Relaxed structures from a DFT study of Sc on Zr's site next to interstitial H in ZrO2 (P21/c)

They can include metastable forms and reference structures, such as a clean host or a free molecule. Learned potentials proposed many of the starting structures, and made any amorphous part.

A periodic cell (HO96ScZr47), relaxed in HSE06:
145
Lattice="-4.2653 -10.3944 -5.2491 4.2653 -10.3944 5.2491 -11.1837 5.1972 5.2491" pbc="T T T"
Zr -3.375 -10.173 -3.711
O -4.942 -9.053 -2.737
O -4.483 -11.729 -2.497
O -4.471 -6.53 -2.505
O -2.619 -14.705 -1.829
O -7.759 -9.499 -1.831
O -2.623 -9.511 -1.805
O -2.596 -4.314 -1.842
Zr -6.049 -10.61 -1.518
Zr -6.044 -5.413 -1.508
Zr -3.803 -13.203 -1.094
Zr -8.958 -8.013 -1.098
Zr -3.815 -7.986 -1.086
O -2.109 -17.292 -0.79
O -7.246 -12.097 -0.788
O -2.092 -12.111 -0.793
O -12.402 -6.905 -0.796
O -7.265 -6.898 -0.792
O -2.067 -6.927 -0.811
O -0.234 -19.527 -0.112
O -5.38 -14.32 -0.114
O -0.231 -14.327 -0.117
O -10.534 -9.128 -0.122
O -5.365 -9.133 -0.112
O -0.236 -9.126 -0.114
O -0.235 -3.951 -0.118
O -10.538 -3.936 -0.123
O -5.418 -3.906 -0.116
O -4.917 -11.658 0.126
O -10.078 -6.46 0.12
O -4.946 -6.456 0.103
O -3.053 -13.88 0.801
O -8.203 -8.69 0.791
O -3.059 -8.621 0.845
O -13.355 -3.493 0.8
O -8.223 -3.476 0.802
O -3.022 -3.545 0.78
Zr -1.347 -17.97 1.103
Zr -6.498 -12.764 1.104
Zr -1.334 -12.778 1.107
Zr -11.642 -7.577 1.097
Zr -6.486 -7.565 1.093
Zr -1.279 -7.649 1.063
Zr -11.638 -2.386 1.092
Zr -6.493 -2.381 1.103
Zr -1.365 -2.374 1.096
H -2.219 -5.114 1.168
Zr -4.244 -15.372 1.542
Zr 0.9 -15.374 1.526
Zr -9.403 -10.172 1.523
Zr -4.249 -10.172 1.533
Zr 0.917 -10.197 1.537
Zr -9.403 -4.98 1.525
Zr 0.905 -4.981 1.53
Zr -4.255 0.22 1.527
Sc -4.416 -4.947 1.551
O -2.463 -5.916 1.673
O -2.54 -16.484 1.842
O -7.694 -11.282 1.835
O -2.53 -11.272 1.819
O -12.848 -6.091 1.836
O -7.697 -6.085 1.83
O -7.687 -0.878 1.827
O -2.546 -0.89 1.838
O -5.824 -14.252 2.506
O -0.669 -14.267 2.512
O -10.978 -9.063 2.503
O -5.822 -9.059 2.504
O -0.659 -9.081 2.499
O -10.979 -3.865 2.507
O -0.681 -3.869 2.507
O -5.885 -3.834 2.536
O -5.825 1.342 2.496
O -5.367 -16.925 2.744
O -10.517 -11.732 2.748
O -5.363 -11.722 2.742
O -0.211 -11.745 2.75
O -10.519 -6.537 2.742
O -5.378 -6.534 2.742
O -0.264 -6.548 2.735
O -10.5 -1.34 2.733
O -5.357 -1.325 2.747
O -8.648 -14.706 3.418
O -3.501 -14.702 3.428
O -8.648 -9.502 3.419
O -3.501 -9.518 3.425
O 1.66 -9.502 3.423
O -8.658 -4.319 3.424
O -3.511 -4.314 3.43
O -8.644 0.893 3.415
Zr -6.935 -15.812 3.718
Zr -12.083 -10.616 3.726
Zr -6.936 -10.611 3.724
Zr -1.783 -10.626 3.726
Zr -12.091 -5.421 3.716
Zr -6.931 -5.414 3.724
Zr -12.067 -0.228 3.699
Zr -6.93 -0.219 3.722
Zr -1.793 -5.365 3.762
Zr -4.698 -8.011 4.133
Zr 0.452 -8.013 4.149
Zr -9.826 -2.819 4.142
Zr -4.69 -2.831 4.145
Zr -9.845 -13.216 4.155
Zr -4.697 -13.21 4.153
Zr 0.458 -13.244 4.178
Zr -9.842 -8.015 4.151
Zr -9.846 2.376 4.153
O -2.958 -6.919 4.377
O -8.133 -12.107 4.451
O -2.989 -12.099 4.451
O 2.157 -12.096 4.465
O -8.136 -6.903 4.461
O -8.128 -1.711 4.452
O -6.265 -9.128 5.126
O -1.116 -9.127 5.121
O -6.267 -3.937 5.146
O -10.96 -11.66 5.368
O -5.808 -11.654 5.364
O -0.654 -11.656 5.375
O -10.955 -6.458 5.369
O -5.8 -6.464 5.367
O -0.66 -6.448 5.374
O -10.936 -1.271 5.365
O -5.811 -1.261 5.375
O -10.958 3.931 5.374
O -9.085 -8.688 6.04
O -3.937 -8.669 6.031
O 1.207 -8.683 6.041
O -9.089 -3.496 6.042
O -9.089 1.702 6.044
O -3.939 -3.484 6.05
Zr -7.37 -7.582 6.343
Zr -2.222 -7.578 6.335
Zr -7.372 -2.385 6.351
Zr -5.126 -10.17 6.767
Zr -5.138 -4.977 6.775
O -8.567 -11.287 7.067
O -8.568 -6.098 7.091
O -3.417 -6.082 7.056
O -8.583 -0.902 7.087
O -6.702 -9.064 7.75
O -6.71 -3.865 7.762
O -6.245 -6.536 7.996
Zr -7.814 -5.42 8.983

A periodic cell (HO96ScZr47, charge -2), relaxed in HSE06:
145
Lattice="-4.2653 -10.3944 -5.2491 4.2653 -10.3944 5.2491 -11.1837 5.1972 5.2491" pbc="T T T"
Zr -3.368 -10.174 -3.73
O -4.944 -9.056 -2.755
O -4.483 -11.719 -2.506
O -4.48 -6.532 -2.5
O -2.62 -14.699 -1.86
O -7.752 -9.488 -1.843
O -2.638 -9.548 -1.832
O -2.613 -4.321 -1.793
Zr -6.051 -10.619 -1.527
Zr -6.049 -5.417 -1.522
Zr -3.83 -13.241 -1.11
Zr -8.963 -8.016 -1.099
Zr -3.815 -8.038 -1.107
O -2.046 -7.03 -0.894
O -2.11 -17.287 -0.797
O -7.254 -12.083 -0.779
O -2.1 -12.114 -0.795
O -12.389 -6.884 -0.775
O -7.259 -6.895 -0.791
O -0.158 -3.838 -0.159
O -0.234 -19.508 -0.129
O -5.37 -14.317 -0.096
O -0.23 -14.332 -0.125
O -0.213 -9.151 -0.132
O -10.526 -9.13 -0.123
O -5.397 -9.135 -0.132
O -10.528 -3.925 -0.12
O -5.388 -3.929 -0.125
O -4.914 -11.652 0.117
O -10.069 -6.464 0.126
O -4.928 -6.467 0.119
H -1.305 -5.489 0.621
O -3.032 -13.911 0.779
O -8.196 -8.7 0.783
O -3.052 -8.7 0.759
O -13.358 -3.476 0.803
O -8.2 -3.496 0.785
O -3.045 -3.51 0.798
Zr -1.352 -17.966 1.088
Zr -6.474 -12.783 1.091
Zr -1.342 -12.78 1.094
Zr -11.659 -7.589 1.106
Zr -6.492 -7.575 1.102
Zr -1.37 -7.425 1.061
Zr -11.648 -2.354 1.115
Zr -6.489 -2.382 1.098
Zr -1.335 -2.376 1.102
Zr -4.263 -15.378 1.505
Zr 0.913 -15.384 1.541
Zr -9.396 -10.179 1.529
Zr -4.235 -10.156 1.511
Zr 0.879 -10.145 1.522
Zr -9.406 -4.983 1.523
Zr 0.807 -5.003 1.498
Zr -4.249 0.231 1.517
Zr -4.239 -4.992 1.576
O -2.542 -16.489 1.836
O -7.69 -11.292 1.842
O -2.541 -11.294 1.829
O -12.839 -6.084 1.825
O -7.713 -6.111 1.827
O -7.688 -0.897 1.825
O -2.549 -0.897 1.836
O -2.773 -6.295 2.009
O -5.823 -14.26 2.511
O -0.661 -14.257 2.507
O -10.964 -9.063 2.506
O -5.813 -9.065 2.49
O -0.674 -9.027 2.497
O -10.98 -3.866 2.494
O -5.849 -3.868 2.504
O -0.682 -3.826 2.495
O -5.812 1.333 2.505
O -5.358 -11.735 2.742
O -0.219 -6.5 2.714
O -10.508 -1.333 2.723
O -5.355 -1.339 2.743
O -5.367 -16.918 2.756
O -10.513 -11.722 2.752
O -0.217 -11.725 2.75
O -10.522 -6.537 2.756
O -5.423 -6.538 2.768
O -8.642 -14.681 3.43
O -3.489 -14.692 3.408
O -8.632 -9.49 3.416
O -3.486 -9.493 3.408
O 1.654 -9.472 3.404
O -8.639 -4.331 3.392
O -3.511 -4.267 3.413
O -8.626 0.89 3.413
Zr -6.929 -15.801 3.736
Zr -12.108 -10.609 3.703
Zr -6.92 -10.607 3.717
Zr -1.776 -10.602 3.713
Zr -12.091 -5.42 3.735
Zr -6.946 -5.421 3.732
Sc -1.833 -5.419 3.722
Zr -6.926 -0.23 3.719
Zr -12.081 -0.221 3.833
Zr -4.687 -13.212 4.147
Zr 0.416 -7.979 4.127
Zr -9.843 -2.829 4.127
Zr -4.691 -2.83 4.149
Zr -9.812 2.39 4.135
Zr -9.847 -13.199 4.154
Zr 0.452 -13.219 4.162
Zr -9.849 -8.019 4.158
Zr -4.659 -7.993 4.163
O -8.075 -1.753 4.418
O -8.14 -12.077 4.471
O -2.981 -12.093 4.454
O 2.151 -12.088 4.464
O -8.146 -6.904 4.472
O -3.023 -6.875 4.557
O -6.26 -9.124 5.123
O -1.12 -9.131 5.122
O -6.249 -3.942 5.131
O -10.722 -1.346 5.3
O -10.961 -11.654 5.375
O -5.803 -11.655 5.36
O -0.654 -11.656 5.372
O -10.958 -6.471 5.379
O -5.817 -6.462 5.393
O -0.633 -6.488 5.393
O -5.798 -1.255 5.382
O -10.961 3.962 5.368
O 1.217 -8.697 6.022
O -9.045 -3.538 6.014
O -9.073 1.697 6.04
O -9.089 -8.693 6.053
O -3.933 -8.707 6.051
O -3.93 -3.491 6.052
Zr -2.233 -7.554 6.346
Zr -7.389 -2.371 6.34
Zr -7.379 -7.574 6.362
Zr -5.147 -10.178 6.777
Zr -5.137 -4.97 6.782
O -8.573 -11.274 7.103
O -8.591 -6.099 7.096
O -3.445 -6.095 7.127
O -8.583 -0.898 7.071
O -6.695 -9.052 7.751
O -6.703 -3.853 7.752
O -6.254 -6.515 8.002
Zr -7.837 -5.407 8.969

A periodic cell (HO96ScZr47), relaxed in DD-r2SCAN (20.6% exact exchange):
145
Lattice="-4.2734 -10.3983 -5.2344 4.2734 -10.3983 5.2344 -11.1317 5.1992 5.2344" pbc="T T T"
Zr -3.38 -10.181 -3.701
O -4.944 -9.053 -2.723
O -4.472 -11.735 -2.496
O -4.46 -6.534 -2.505
O -2.636 -14.736 -1.802
O -7.762 -9.527 -1.804
O -2.639 -9.538 -1.778
O -2.612 -4.339 -1.816
Zr -6.036 -10.608 -1.514
Zr -6.03 -5.409 -1.504
Zr -3.797 -13.203 -1.091
Zr -8.937 -8.01 -1.094
Zr -3.809 -7.982 -1.082
O -2.088 -17.323 -0.809
O -7.209 -12.127 -0.809
O -2.07 -12.141 -0.813
O -2.048 -6.952 -0.827
O -12.352 -6.932 -0.815
O -7.227 -6.926 -0.812
O -0.24 -19.536 -0.106
O -5.371 -14.328 -0.107
O -0.237 -14.335 -0.111
O -10.511 -9.133 -0.115
O -5.356 -9.137 -0.105
O -0.241 -9.133 -0.107
O -0.244 -3.955 -0.11
O -10.514 -3.94 -0.117
O -5.409 -3.91 -0.11
O -4.894 -11.659 0.119
O -10.041 -6.46 0.113
O -4.922 -6.454 0.098
O -3.058 -13.859 0.821
O -8.193 -8.667 0.811
O -13.33 -3.469 0.818
O -8.213 -3.451 0.822
O -3.029 -3.521 0.799
O -3.064 -8.599 0.866
Zr -1.337 -17.981 1.1
Zr -6.473 -12.774 1.101
Zr -1.324 -12.788 1.104
Zr -1.273 -7.655 1.063
Zr -11.603 -7.584 1.094
Zr -6.46 -7.572 1.091
Zr -11.598 -2.391 1.089
Zr -6.469 -2.387 1.1
Zr -1.355 -2.378 1.093
H -2.188 -5.108 1.154
Zr -4.227 -15.382 1.537
Zr 0.903 -15.384 1.521
Zr -9.37 -10.18 1.519
Zr -4.231 -10.181 1.528
Zr 0.92 -10.205 1.532
Zr -9.371 -4.986 1.52
Sc -4.395 -4.953 1.545
Zr 0.907 -4.988 1.526
Zr -4.238 0.215 1.523
O -2.44 -5.905 1.652
O -2.507 -16.464 1.814
O -7.645 -11.261 1.808
O -2.496 -11.25 1.791
O -12.787 -6.069 1.811
O -7.649 -6.061 1.802
O -7.638 -0.852 1.8
O -2.513 -0.864 1.811
O -5.804 -14.255 2.505
O -0.663 -14.269 2.511
O -10.944 -9.063 2.503
O -5.802 -9.06 2.503
O -0.654 -9.081 2.5
O -10.944 -3.864 2.507
O -0.678 -3.868 2.505
O -5.862 -3.834 2.533
O -5.805 1.345 2.496
O -5.333 -16.934 2.73
O -0.192 -11.751 2.736
O -10.468 -11.738 2.734
O -5.328 -11.729 2.728
O -10.47 -6.541 2.727
O -5.344 -6.538 2.728
O -0.246 -6.55 2.72
O -10.451 -1.342 2.719
O -5.324 -1.328 2.733
O -8.626 -14.736 3.429
O -3.496 -14.733 3.44
O -8.628 -9.531 3.431
O -3.495 -9.547 3.437
O 1.652 -9.529 3.434
O -8.637 -4.345 3.436
O -3.504 -4.341 3.439
O -8.623 0.869 3.427
Zr -6.899 -15.812 3.708
Zr -12.032 -10.614 3.716
Zr -6.899 -10.61 3.713
Zr -1.761 -10.624 3.715
Zr -12.04 -5.418 3.707
Zr -6.894 -5.411 3.713
Zr -12.016 -0.223 3.688
Zr -6.894 -0.213 3.712
Zr -1.773 -5.364 3.752
Zr -9.801 -13.215 4.142
Zr -4.667 -13.209 4.141
Zr -9.798 -8.012 4.139
Zr -4.668 -8.008 4.12
Zr 0.466 -8.01 4.137
Zr -9.783 -2.815 4.13
Zr -4.661 -2.826 4.132
Zr -9.803 2.383 4.142
Zr 0.472 -13.243 4.166
O -2.914 -6.946 4.344
O -8.074 -12.136 4.417
O -2.944 -12.13 4.417
O 2.187 -12.124 4.431
O -8.077 -6.93 4.426
O -8.069 -1.736 4.418
O -6.233 -9.133 5.117
O -1.099 -9.133 5.114
O -6.236 -3.941 5.137
O -10.9 -11.662 5.347
O -5.762 -11.656 5.343
O -10.894 -6.458 5.348
O -5.755 -6.463 5.346
O -10.879 -1.269 5.344
O -0.624 -11.658 5.353
O -0.629 -6.449 5.352
O -5.765 -1.259 5.352
O -10.897 3.935 5.353
O -9.052 -8.666 6.044
O 1.21 -8.661 6.046
O -3.918 -8.648 6.034
O -9.057 -3.472 6.046
O -9.058 1.728 6.048
O -3.922 -3.461 6.053
Zr -7.323 -7.589 6.325
Zr -2.189 -7.586 6.318
Zr -7.324 -2.39 6.332
Zr -5.085 -10.178 6.747
Zr -5.097 -4.984 6.755
O -8.497 -11.267 7.026
O -8.497 -6.074 7.049
O -3.361 -6.059 7.015
O -8.512 -0.876 7.045
O -6.659 -9.064 7.734
O -6.667 -3.863 7.746
O -6.188 -6.54 7.967
Zr -7.755 -5.416 8.957

A periodic cell (HO96ScZr47, charge -2), relaxed in DD-r2SCAN (20.6% exact exchange):
145
Lattice="-4.2734 -10.3983 -5.2344 4.2734 -10.3983 5.2344 -11.1317 5.1992 5.2344" pbc="T T T"
Zr -3.371 -10.189 -3.721
O -4.947 -9.061 -2.743
O -4.472 -11.735 -2.507
O -4.47 -6.539 -2.502
O -2.627 -14.728 -1.829
O -2.662 -9.593 -1.807
O -7.75 -9.517 -1.818
O -2.635 -4.35 -1.769
Zr -6.036 -10.622 -1.524
Zr -6.033 -5.415 -1.517
Zr -3.824 -13.244 -1.105
Zr -8.939 -8.016 -1.096
Zr -3.806 -8.041 -1.111
O -2.013 -7.087 -0.941
O -2.089 -17.318 -0.817
O -7.219 -12.111 -0.795
O -2.078 -12.147 -0.814
O -12.334 -6.916 -0.792
O -7.22 -6.923 -0.808
O -0.24 -19.522 -0.123
O -5.361 -14.327 -0.091
O -0.234 -14.341 -0.116
O -0.218 -9.156 -0.124
O -10.5 -9.136 -0.115
O -5.388 -9.143 -0.125
O -10.504 -3.928 -0.11
O -5.379 -3.934 -0.117
O -0.155 -3.848 -0.142
O -4.89 -11.658 0.11
O -10.027 -6.463 0.12
O -4.899 -6.471 0.113
H -1.385 -5.504 0.536
O -3.037 -13.893 0.8
O -8.183 -8.68 0.803
O -3.051 -8.691 0.764
O -13.335 -3.455 0.826
O -8.189 -3.473 0.806
O -3.049 -3.491 0.817
Zr -1.37 -7.434 1.045
Zr -1.343 -17.981 1.084
Zr -6.449 -12.794 1.089
Zr -1.332 -12.79 1.092
Zr -11.61 -7.596 1.105
Zr -6.464 -7.584 1.099
Zr -11.609 -2.361 1.115
Zr -6.462 -2.388 1.097
Zr -1.323 -2.39 1.099
Zr -4.244 -15.39 1.502
Zr 0.916 -15.396 1.536
Zr -9.36 -10.189 1.526
Zr -4.218 -10.167 1.506
Zr 0.88 -10.153 1.518
Zr -9.373 -4.988 1.521
Zr 0.836 -5.004 1.501
Zr -4.23 0.224 1.513
Zr -4.218 -5.003 1.574
O -2.511 -16.473 1.811
O -7.641 -11.274 1.818
O -2.51 -11.277 1.806
O -12.772 -6.063 1.797
O -7.665 -6.088 1.802
O -7.641 -0.875 1.804
O -2.515 -0.878 1.81
O -2.757 -6.305 2.011
O -5.802 -14.264 2.512
O -0.659 -14.261 2.506
O -10.925 -9.066 2.507
O -5.792 -9.068 2.49
O -0.67 -9.027 2.494
O -10.946 -3.867 2.496
O -5.826 -3.87 2.504
O -0.673 -3.84 2.492
O -5.791 1.332 2.506
O -5.331 -16.929 2.743
O -10.46 -11.731 2.738
O -5.322 -11.742 2.729
O -0.197 -11.732 2.737
O -10.471 -6.542 2.743
O -0.205 -6.501 2.694
O -10.457 -1.34 2.713
O -5.32 -1.344 2.729
O -5.392 -6.544 2.757
O -8.62 -14.715 3.445
O -3.481 -14.722 3.421
O -8.609 -9.519 3.43
O -3.475 -9.514 3.415
O 1.644 -9.501 3.417
O -8.619 -4.355 3.407
O -3.497 -4.291 3.423
O -8.605 0.865 3.428
Zr -6.891 -15.804 3.729
Zr -12.049 -10.612 3.698
Zr -6.882 -10.607 3.709
Zr -1.754 -10.599 3.702
Zr -12.041 -5.418 3.725
Zr -6.91 -5.419 3.724
Sc -1.805 -5.422 3.715
Zr -6.889 -0.225 3.71
Zr -12.035 -0.219 3.821
Zr -9.801 -13.202 4.144
Zr -4.657 -13.212 4.138
Zr -9.804 -8.017 4.149
Zr 0.428 -7.975 4.111
Zr -9.799 -2.823 4.119
Zr -4.659 -2.828 4.137
Zr -9.771 2.395 4.126
Zr 0.465 -13.221 4.15
Zr -4.629 -7.99 4.153
O -8.079 -12.111 4.438
O -2.938 -12.119 4.424
O 2.182 -12.123 4.431
O -8.087 -6.93 4.441
O -8.02 -1.775 4.39
O -2.983 -6.894 4.538
O -6.228 -9.13 5.117
O -1.103 -9.136 5.114
O -6.218 -3.945 5.124
O -5.757 -11.657 5.341
O -10.677 -1.332 5.291
O -10.898 3.96 5.346
O -10.901 -11.659 5.352
O -0.622 -11.66 5.351
O -10.899 -6.472 5.358
O -5.772 -6.462 5.373
O -0.602 -6.487 5.369
O -5.752 -1.254 5.361
O 1.221 -8.678 6.025
O -9.01 -3.514 6.02
O -9.03 1.721 6.048
O -9.057 -8.67 6.058
O -3.915 -8.689 6.058
O -3.91 -3.47 6.057
Zr -7.33 -7.584 6.346
Zr -2.199 -7.563 6.332
Zr -7.336 -2.38 6.322
Zr -5.107 -10.188 6.762
Zr -5.095 -4.98 6.765
O -8.506 -0.875 7.034
O -8.502 -11.251 7.054
O -8.521 -6.078 7.056
O -3.39 -6.076 7.093
O -6.653 -9.055 7.74
O -6.659 -3.856 7.738
O -6.197 -6.523 7.974
Zr -7.779 -5.406 8.944

A periodic cell (HO96ScZr47), relaxed in r2SCAN:
145
Lattice="-4.2817 -10.4501 -5.2588 4.2817 -10.4501 5.2588 -11.1779 5.2251 5.2588" pbc="T T T"
Zr -3.389 -10.227 -3.721
O -4.962 -9.097 -2.737
O -4.481 -11.795 -2.507
O -4.469 -6.567 -2.515
O -2.643 -14.812 -1.806
O -7.787 -9.578 -1.808
O -2.646 -9.587 -1.782
O -2.619 -4.364 -1.82
Zr -6.053 -10.666 -1.519
Zr -6.048 -5.441 -1.509
Zr -3.811 -13.274 -1.099
Zr -8.97 -8.055 -1.102
Zr -3.823 -8.026 -1.09
O -2.094 -17.413 -0.817
O -7.234 -12.19 -0.816
O -2.077 -12.205 -0.821
O -12.395 -6.968 -0.822
O -7.251 -6.964 -0.821
O -2.054 -6.989 -0.836
O -0.244 -19.634 -0.108
O -5.394 -14.4 -0.108
O -0.241 -14.407 -0.112
O -10.552 -9.179 -0.117
O -5.378 -9.183 -0.107
O -0.245 -9.178 -0.108
O -10.555 -3.96 -0.118
O -0.248 -3.975 -0.113
O -5.431 -3.931 -0.11
O -4.908 -11.717 0.121
O -10.073 -6.492 0.115
O -4.936 -6.485 0.1
O -3.07 -13.925 0.829
O -8.223 -8.707 0.819
O -13.378 -3.484 0.826
O -8.243 -3.465 0.83
O -3.043 -3.536 0.808
O -3.076 -8.638 0.874
Zr -1.341 -18.066 1.107
Zr -6.495 -12.833 1.108
Zr -1.328 -12.847 1.111
Zr -1.277 -7.689 1.07
Zr -11.643 -7.617 1.101
Zr -6.482 -7.605 1.098
Zr -11.639 -2.399 1.097
Zr -6.491 -2.394 1.107
Zr -1.36 -2.386 1.101
H -2.201 -5.126 1.159
Zr -4.246 -15.454 1.542
Zr 0.903 -15.456 1.526
Zr 0.919 -10.251 1.537
Zr -9.407 -10.226 1.524
Zr -4.25 -10.227 1.533
Zr -9.408 -5.006 1.526
Sc -4.417 -4.973 1.549
Zr 0.908 -5.008 1.53
Zr -4.257 0.221 1.528
O -2.453 -5.933 1.657
O -2.518 -16.544 1.818
O -7.675 -11.314 1.812
O -2.507 -11.303 1.795
O -12.835 -6.096 1.815
O -7.678 -6.089 1.806
O -7.667 -0.854 1.804
O -2.524 -0.866 1.815
O -5.831 -14.325 2.516
O -0.672 -14.34 2.522
O -10.989 -9.108 2.513
O -5.829 -9.104 2.513
O -0.663 -9.126 2.51
O -10.99 -3.883 2.518
O -5.888 -3.853 2.543
O -0.686 -3.886 2.516
O -5.832 1.353 2.507
O -5.352 -17.019 2.744
O -10.505 -11.798 2.748
O -5.347 -11.788 2.742
O -10.508 -6.574 2.742
O -5.362 -6.57 2.741
O -0.247 -6.584 2.734
O -10.488 -1.35 2.733
O -5.343 -1.336 2.747
O -0.193 -11.811 2.75
O -8.661 -14.812 3.449
O -8.658 0.871 3.447
O -3.513 -14.81 3.461
O -8.662 -9.581 3.451
O -3.511 -9.597 3.457
O 1.653 -9.579 3.455
O -8.671 -4.369 3.456
O -3.521 -4.364 3.457
Zr -6.926 -15.895 3.727
Zr -12.077 -10.672 3.735
Zr -6.927 -10.667 3.733
Zr -1.77 -10.682 3.735
Zr -12.086 -5.449 3.726
Zr -6.921 -5.443 3.733
Zr -12.061 -0.229 3.708
Zr -6.921 -0.219 3.731
Zr -1.782 -5.395 3.77
Zr -4.691 -8.052 4.137
Zr -9.825 -2.834 4.148
Zr -4.684 -2.845 4.149
Zr -9.843 -13.285 4.159
Zr -4.691 -13.28 4.158
Zr 0.467 -13.314 4.183
Zr -9.841 -8.056 4.156
Zr 0.46 -8.055 4.154
Zr -9.845 2.39 4.159
O -8.108 -12.199 4.433
O -2.96 -12.193 4.433
O 2.189 -12.188 4.448
O -8.112 -6.967 4.442
O -2.931 -6.981 4.361
O -8.104 -1.747 4.434
O -6.264 -9.179 5.14
O -1.113 -9.18 5.136
O -6.268 -3.961 5.159
O -10.942 -11.719 5.373
O -5.786 -11.713 5.369
O -0.629 -11.716 5.38
O -10.937 -6.489 5.374
O -5.779 -6.495 5.371
O -0.635 -6.481 5.378
O -10.921 -1.274 5.37
O -5.789 -1.265 5.379
O -10.94 3.955 5.379
O -9.092 -8.707 6.077
O -3.939 -8.689 6.066
O 1.206 -8.701 6.078
O -9.096 -3.486 6.078
O -3.943 -3.476 6.085
O -9.097 1.739 6.08
Zr -2.203 -7.619 6.35
Zr -7.355 -7.623 6.356
Zr -7.356 -2.398 6.364
Zr -5.113 -10.224 6.776
Zr -5.125 -5.005 6.784
O -3.383 -6.088 7.044
O -8.537 -11.32 7.054
O -8.537 -6.102 7.078
O -8.551 -0.878 7.074
O -6.696 -9.109 7.769
O -6.704 -3.882 7.78
O -6.217 -6.574 8.005
Zr -7.792 -5.448 9.001

A periodic cell (HO96ScZr47, charge -2), relaxed in r2SCAN:
145
Lattice="-4.2817 -10.4501 -5.2588 4.2817 -10.4501 5.2588 -11.1779 5.2251 5.2588" pbc="T T T"
Zr -3.38 -10.234 -3.74
O -4.965 -9.105 -2.757
O -4.481 -11.794 -2.517
O -4.479 -6.572 -2.511
O -2.636 -14.804 -1.835
O -7.776 -9.568 -1.822
O -2.667 -9.64 -1.811
O -2.64 -4.373 -1.773
Zr -6.054 -10.679 -1.528
Zr -6.051 -5.447 -1.522
Zr -3.838 -13.315 -1.113
Zr -8.972 -8.061 -1.103
Zr -3.821 -8.084 -1.117
O -2.022 -7.117 -0.943
O -2.096 -17.408 -0.825
O -7.243 -12.175 -0.803
O -2.085 -12.209 -0.821
O -12.376 -6.953 -0.801
O -7.245 -6.96 -0.816
O -0.244 -19.619 -0.124
O -5.384 -14.399 -0.094
O -0.238 -14.413 -0.118
O -10.54 -9.183 -0.117
O -5.411 -9.189 -0.126
O -0.223 -9.201 -0.126
O -5.401 -3.954 -0.118
O -10.545 -3.949 -0.113
O -0.16 -3.866 -0.145
O -4.904 -11.715 0.112
O -10.059 -6.495 0.122
O -4.915 -6.502 0.115
H -1.375 -5.532 0.546
O -3.049 -13.959 0.808
O -8.214 -8.721 0.81
O -3.063 -8.73 0.774
O -13.383 -3.47 0.832
O -8.219 -3.487 0.814
O -3.058 -3.51 0.824
Zr -1.348 -18.066 1.092
Zr -6.471 -12.854 1.096
Zr -1.336 -12.849 1.099
Zr -11.653 -7.63 1.112
Zr -6.487 -7.617 1.107
Zr -1.374 -7.467 1.051
Zr -11.65 -2.369 1.121
Zr -6.485 -2.396 1.104
Zr -1.327 -2.396 1.107
Zr -4.264 -15.462 1.506
Zr 0.914 -15.468 1.541
Zr -9.398 -10.235 1.531
Zr -4.237 -10.213 1.511
Zr 0.88 -10.2 1.523
Zr -9.41 -5.009 1.526
Zr 0.83 -5.026 1.505
Zr -4.249 0.23 1.518
Zr -4.237 -5.022 1.58
O -2.522 -16.551 1.814
O -7.67 -11.327 1.821
O -2.521 -11.33 1.81
O -12.821 -6.09 1.802
O -7.694 -6.115 1.805
O -7.67 -0.877 1.807
O -2.527 -0.88 1.814
O -2.766 -6.329 2.015
O -5.829 -14.335 2.522
O -0.667 -14.331 2.517
O -10.971 -9.111 2.517
O -5.819 -9.112 2.501
O -0.679 -9.071 2.503
O -10.992 -3.885 2.506
O -5.852 -3.888 2.515
O -0.684 -3.858 2.502
O -5.818 1.34 2.515
O -5.341 -11.802 2.742
O -0.207 -6.534 2.708
O -5.339 -1.351 2.743
O -10.495 -1.347 2.726
O -5.35 -17.014 2.756
O -10.498 -11.79 2.752
O -0.197 -11.792 2.751
O -10.508 -6.576 2.756
O -5.411 -6.578 2.772
O -3.498 -14.798 3.441
O -8.644 -9.57 3.45
O -3.491 -9.565 3.435
O 1.646 -9.551 3.438
O -8.654 -4.38 3.427
O -3.513 -4.317 3.445
O -8.64 0.865 3.448
O -8.655 -14.791 3.465
Zr -6.918 -15.887 3.748
Zr -12.095 -10.669 3.717
Zr -6.909 -10.665 3.728
Zr -1.762 -10.658 3.722
Zr -6.937 -5.451 3.744
Sc -1.815 -5.455 3.735
Zr -12.087 -5.45 3.745
Zr -6.916 -0.232 3.729
Zr -12.079 -0.223 3.84
Zr 0.422 -8.019 4.129
Zr -9.841 -2.842 4.135
Zr -9.811 2.402 4.142
Zr -9.843 -13.273 4.161
Zr -4.681 -13.283 4.155
Zr 0.46 -13.291 4.167
Zr -9.846 -8.062 4.165
Zr -4.654 -8.037 4.171
Zr -4.683 -2.847 4.155
O -2.954 -12.182 4.44
O 2.183 -12.185 4.448
O -8.054 -1.787 4.406
O -8.114 -12.173 4.454
O -8.122 -6.968 4.458
O -2.998 -6.933 4.551
O -6.26 -9.177 5.139
O -1.117 -9.182 5.136
O -6.25 -3.967 5.147
O -10.713 -1.34 5.315
O -10.944 -11.716 5.378
O -5.781 -11.715 5.367
O -0.628 -11.717 5.377
O -10.941 -6.503 5.384
O -5.796 -6.494 5.4
O -0.609 -6.518 5.393
O -5.776 -1.26 5.387
O -10.94 3.981 5.372
O -9.097 -8.712 6.09
O -3.936 -8.729 6.091
O 1.217 -8.718 6.058
O -9.05 -3.529 6.052
O -3.932 -3.485 6.09
O -9.072 1.732 6.08
Zr -7.363 -7.617 6.378
Zr -2.213 -7.596 6.363
Zr -7.369 -2.387 6.354
Zr -5.136 -10.235 6.791
Zr -5.124 -5 6.795
O -8.543 -11.308 7.085
O -8.561 -6.106 7.085
O -3.41 -6.103 7.12
O -8.547 -0.877 7.063
O -6.69 -9.1 7.774
O -6.696 -3.874 7.773
O -6.226 -6.556 8.013
Zr -7.817 -5.437 8.989
